Calculated properties

Compound  Space group  System  Method  Result  experiment
Hg<sub>4</sub>SSe<sub>3</sub>  Pm  -  PET-MAD-S 1.6 (machine-learned potential)  polycrystalline shear modulus in the Voigt-Reuss-Hill approximation 12.86 GPa; VRH Young's modulus 35.43 GPa; maximum zone-centre phonon frequency ω<sub>max</sub> of the modelled cell 239.9 cm⁻¹; Poisson's ratio (Hill) 0.377; longitudinal sound speed in the polycrystalline material 2.910 km s⁻¹; isotropic aggregate V<sub>S</sub> 1.292 km s⁻¹  -
Br<sub>6</sub>Li<sub>2</sub>PTl  R-3  -  PET-OMat-S (machine-learned potential)  polycrystalline shear modulus in the Voigt-Reuss-Hill approximation 7.40 GPa; VRH Young's modulus 18.91 GPa; elastic tensor component C<sub>11</sub> 31.60 GPa; elastic tensor component C<sub>12</sub> 10.03 GPa; elastic tensor component C<sub>13</sub> 7.00 GPa; elastic tensor component C<sub>33</sub> 19.96 GPa  -
Cd2Zn3S3Se2  R3m  -  PET-MAD-S 1.6 (machine-learned potential)  polycrystalline shear modulus in the Voigt-Reuss-Hill approximation 22.77 GPa; VRH Young's modulus 60.71 GPa; elastic tensor component C<sub>11</sub> 88.96 GPa; elastic tensor component C<sub>12</sub> 44.51 GPa; elastic tensor component C<sub>13</sub> 41.02 GPa; elastic tensor component C<sub>33</sub> 119.1 GPa  -
Sr2MnZnO2Te2  Cm  -  PET-OMat-S (machine-learned potential)  polycrystalline shear modulus in the Voigt-Reuss-Hill approximation 21.84 GPa; VRH Young's modulus 56.58 GPa; maximum zone-centre phonon frequency ω<sub>max</sub> of the modelled cell 554.8 cm⁻¹; Poisson's ratio (Hill) 0.295; longitudinal sound speed in the polycrystalline material 3.922 km s⁻¹; isotropic aggregate V<sub>S</sub> 2.113 km s⁻¹  -
Ag<sub>2</sub>Al<sub>3</sub>Zn<sub>3</sub>  R32  -  PET-OMAD-S (machine-learned potential)  polycrystalline shear modulus in the Voigt-Reuss-Hill approximation 36.66 GPa; VRH Young's modulus 97.25 GPa; elastic tensor component C<sub>11</sub> 139.1 GPa; elastic tensor component C<sub>12</sub> 66.59 GPa; elastic tensor component C<sub>13</sub> 73.69 GPa; elastic tensor component C<sub>33</sub> 134.1 GPa  -
Pb<sub>4</sub>SSe<sub>3</sub>  Cm  -  PET-OMat-S (machine-learned potential)  polycrystalline shear modulus in the Voigt-Reuss-Hill approximation 3.79 GPa; VRH Young's modulus 9.73 GPa; Poisson's ratio (Hill) 0.282; longitudinal sound speed in the polycrystalline material 1.489 km s⁻¹; isotropic aggregate V<sub>S</sub> 0.820 km s⁻¹; elastic-constant Debye temperature T<sub>D</sub> 79.29 K  -
SrO  P63/mmc  started as wurtzite  r²SCAN  polycrystalline shear modulus in the Voigt-Reuss-Hill approximation 25.85 GPa; VRH Young's modulus 69.59 GPa; energy relative to the rock-salt phase 86.77 meV/atom; Poisson's ratio (Hill) 0.346  SrO (cubic, Fm-3m): Young's modulus 143 GPa (polycrystal, 293 K, isotropic average from single-crystal data), Poisson's ratio 0.21 (polycrystal, 293 K); SrO (rocksalt, Fm-3m): shear modulus 59 GPa
Hf<sub>2</sub>Na<sub>2</sub>O<sub>5</sub>  C2/m  -  MACE-MPA-0 (machine-learned potential)  polycrystalline shear modulus in the Voigt-Reuss-Hill approximation 22.43 GPa; VRH Young's modulus 58.07 GPa; Poisson's ratio (Hill) 0.294; longitudinal sound speed in the polycrystalline material 3.799 km s⁻¹; isotropic aggregate V<sub>S</sub> 2.050 km s⁻¹; elastic-constant Debye temperature T<sub>D</sub> 266.6 K  -